| crystal | symmetry | case | method | remark | result |
|---|---|---|---|---|---|
| CoPt2Cu | I4/mmm | (100) surface, 5.7 Å film | PBEsol | - | work function φ 5.32 eV |
| NiTiSc (001) | Pnma | 14.7 Å film | vdW-DF2 | - | work function φ 3.41 eV |
| TlSe-type GaInSe₂ | - | - | r2SCAN | - | E_form -0.59 eV/atom |
| InZn₃Ag₄Sr₂ | P4̄m2 | - | rev-vdW-DF2 | - | N(E) within ~0.4 eV of EF 0.470 states/eV per atom |
| AlGa₂CuSr | I4̄m2 | substitutional cadmium impurity at the gallium site, 1 in 10 | optB88-vdW | - | N(E) within ~0.4 eV of EF 0.368 states/eV per atom |
| SnZn₈Mg₃ | P3m1 | neutral tin antisite on the magnesium site (next to 3 Mg, 1 Sn and 12 Zn), 36-atom cell, from the pure elements | r2SCAN | - | formation energy 1.00 eV |
| Hg₃STe₂ (010) | Cmc2₁ | 11.5 Å film | PBEsol | - | electron affinity χ 4.64 eV |
| Li4Al3GaSe8 | I-4m2 | - | PBEsol | - | average electron effective mass 0.21 m0 |
| InZnY₂ | Fm3̄m | neutral yttrium vacancy, 32-atom cell | PBEsol | - | N(E) within ~0.4 eV of EF 0.722 states/eV per atom |
| Bi₃SbTe₆ | P2₁/m | substitutional silicon impurity at the bismuth site (site 2 of 3), 1 in 12 | r2SCAN | - | lattice constant a 13.15 angstrom; unit-cell edge length b 4.352 angstrom; c lattice constant 13.49 angstrom; average distance from the impurity site to the 6 nearest atoms 2.947 angstrom; relative variation of the volume per atom -1.644 % |
| K₂HSBr (010) | P2₁/m | 7.2 Å film | mBEEF | doubtful: it includes the strain energy of another functional's geometry | surface energy per unit area 0.27 J m-2 |
| PtRu₆ (101̄1) | R3̄m | 9.3 Å film | PBEsol | - | work function φ 4.84 eV |
| InAuPd₅Sb | Amm2 | - | MS1 | - | E_form -0.41 eV/atom |
| Al₈NbHf₃ | Cm | substitutional gallium impurity at the aluminum site (site 2 of 4), 1 in 24 | OFR2 | doubtful: it includes the strain energy of another functional's geometry | substitution energy 0.05 eV |
| Fr3FeF6 | Fm-3m | (110) surface, 13.5 Å film | HSE06 | - | net magnetization 0.50 Bohr magnetons per atom |
| CdCuCsSe₂ | Cmme | - | evGW0@r2SCAN | - | calculated band gap 3.06 eV |